Simulation summary

α-Al2O3 [R-3c], point defect Cd(Al), charge 0, spin 1/2, about C1 symmetry, nucleus: O with 3 Al at 1.81 to 1.92 Å and 1 Cd at 2.05 Å, 2.81 Å from the atom with the most spin
functional: DD-PBE0 on HSE06 geometries
isotropic ¹⁷O hyperfine constant A_iso: -7.78 MHz
uniaxial hyperfine constant b of the oxygen-17 nucleus (A∥ = a + 2b): -11.1 MHz
¹⁷O nuclear quadrupole coupling e²Qq/h: 2.28 MHz
Voronoi atomic spin population ρ: 0.059 electrons

monoclinic ZrO2 [P21/c], nearest-neighbor N(O)–Sr(Zr) pair, charge +2, spin 1/2, on the O site with 3 Zr at a mean 2.09 Å, about C1 symmetry, nucleus: O with 1 N at 1.36 Å and 3 Zr at 2.26 to 2.42 Å, 1.36 Å from the atom with the most spin
functional: DFT-HSE06
isotropic ¹⁷O hyperfine constant A_iso: -13.6 MHz
uniaxial hyperfine constant b of the oxygen-17 nucleus (A∥ = a + 2b): -22.2 MHz
¹⁷O nuclear quadrupole coupling e²Qq/h: -12.3 MHz
asymmetry of the EFG tensor: 0.39
Voronoi atomic spin population ρ: 0.114 electrons
s-orbital spin population in the atom's PAW sphere: 0.002 electrons

m-HfO2, nearest-neighbor W(Hf)–V(O) pair, charge -1, spin 3/2, on the O site with 3 Hf at a mean 2.08 Å, about C1 symmetry, nucleus: O with 1 W at 2.13 Å and 3 Hf at 2.13 to 2.21 Å, 2.13 Å from the atom with the most spin
functional: DD-PBE0 on HSE06 geometries
isotropic ¹⁷O hyperfine constant A_iso: -2.26 MHz
uniaxial hyperfine constant b of the oxygen-17 nucleus (A∥ = a + 2b): 2.62 MHz
¹⁷O nuclear quadrupole coupling e²Qq/h: -1.61 MHz
Voronoi atomic spin population ρ: 0.138 electrons

rutile TiO2 [P42/mnm], Pd on Ti's site, charge -1, spin 1/2, about D2h symmetry, nucleus: O with 2 Ti at 1.86 to 1.87 Å and 1 Pd at 2.11 Å, 2.11 Å from the atom with the most spin, mean of 2 alike
functional: r2SCAN on HSE06 geometries
remark: in a test radical the isotropic part was over 25% off the all-electron value
isotropic ¹⁷O hyperfine constant A_iso: -86.3 MHz
uniaxial hyperfine constant b of the oxygen-17 nucleus (A∥ = a + 2b): -9.72 MHz

monoclinic Ga2O3, nearest-neighbor Ca(Ga)–Sn(Ga) pair, charge +1, spin 1/2, on the Ga site with 6 O at a mean 2.00 Å and the Ga site with 6 O at a mean 2.00 Å, about C1 symmetry, nucleus: O with 2 Ga at 1.90 to 2.06 Å and 1 Ca at 2.30 Å, with the most spin
functional: DFT-HSE06
isotropic ¹⁷O hyperfine constant A_iso: -55.6 MHz
uniaxial hyperfine constant b of the oxygen-17 nucleus (A∥ = a + 2b): -125 MHz
¹⁷O nuclear quadrupole coupling e²Qq/h: -14.1 MHz
asymmetry of the EFG tensor: 0.58
Voronoi atomic spin population ρ: 0.844 electrons
s-orbital spin population in the atom's PAW sphere: 0.013 electrons

α-quartz SiO2 [P3221], As on Si's site next to S on O's site, charge 0, spin 1/2, about C1 symmetry, nucleus: O with 2 Si at 1.61 Å, 6.27 Å from the atom with the most spin
functional: DFT-HSE06
isotropic ¹⁷O hyperfine constant A_iso: -5.24 MHz
uniaxial hyperfine constant b of the oxygen-17 nucleus (A∥ = a + 2b): -1.55 MHz
¹⁷O nuclear quadrupole coupling e²Qq/h: -5.14 MHz
asymmetry of the EFG tensor: 0.32
Voronoi atomic spin population ρ: 0.009 electrons
s-orbital spin population in the atom's PAW sphere: 0.001 electrons

cubic Y2O3, nearest-neighbor Hf(Y)–Hf(Y) pair, charge -1, spin 1/2, on the Y site with 6 O at a mean 2.28 Å and the Y site with 6 O at a mean 2.28 Å, about C1 symmetry, nucleus: O with 4 Y at 2.23 to 2.34 Å, 2.27 Å from the atom with the most spin
functional: r2SCAN on HSE06 geometries
remark: in a test radical the isotropic part was over 25% off the all-electron value
isotropic ¹⁷O hyperfine constant A_iso: -16.5 MHz
uniaxial hyperfine constant b of the oxygen-17 nucleus (A∥ = a + 2b): -3.22 MHz

hexagonal La2O3 [P-3m1], nearest-neighbor F(O)–Hf(La) pair, charge -1, spin 1/2, on the O site with 6 La at a mean 2.73 Å, about C1 symmetry, nucleus: O with 4 La at 2.32 to 2.39 Å, 2.37 Å from the atom with the most spin
functional: DFT-HSE06
remark: the cell is far too small for this state
isotropic ¹⁷O hyperfine constant A_iso: -2.48 MHz
uniaxial hyperfine constant b of the oxygen-17 nucleus (A∥ = a + 2b): -3.93 MHz
¹⁷O nuclear quadrupole coupling e²Qq/h: 0.92 MHz
asymmetry of the EFG tensor: 0.68
Voronoi atomic spin population ρ: 0.075 electrons
site-projected net spin of p character (PAW sphere): 0.015 electrons